Calculated properties

- orthorhombic ScTiNi₂Si₂ (Pmn2₁): DFT-r2SCAN shear modulus G 86 GPa, elastic modulus 218 GPa
- BeCr2O4 (Fd-3m): DFT-PBE shear modulus G 103.8 GPa, elastic modulus 264 GPa
- orthorhombic NaBF₄: DFT-r2SCAN shear modulus G 14.2 GPa, elastic modulus 37 GPa
- double perovskite Sr₂AlTaO₆, nonmagnetic calculation: DFT-PBE shear modulus G 106 GPa, elastic modulus 262 GPa
- PtZnGa (F-43m): DFT-r2SCAN shear modulus G 15 GPa, elastic modulus 43 GPa
- tetragonal Hf₂Pt₃ (I4/mmm): DFT-r2SCAN shear modulus G 69.2 GPa, elastic modulus 186 GPa
- tetragonal Cs₃AuO₂ (P4₂/mnm): r2SCAN+rVV10 shear modulus G 12 GPa, elastic modulus 31 GPa
- hexagonal CsZnSb (P6̄m2): r2SCAN+rVV10 shear modulus G 19 GPa, elastic modulus 47 GPa
- orthorhombic NdRu₂B₂ (Fddd): DFT-PBE shear modulus G 56 GPa, elastic modulus 152 GPa
- magnesite (MgCO₃) (R3̄c): r2SCAN+rVV10 shear modulus G 74 GPa, elastic modulus 185 GPa; vs measured: shear modulus = 67.93 GPa (calcite type, 298 K, Hill average of single-crystal stiffnesses, ultrasonic pulse), Young's modulus = 169.7 GPa (magnesite)
- monoclinic NaHSe (P2₁/m): DFT-r2SCAN shear modulus G 9.3 GPa, elastic modulus 24 GPa
- hexagonal V₃B₄P (P6̄m2): DFT-PBE shear modulus G 213 GPa, elastic modulus 499 GPa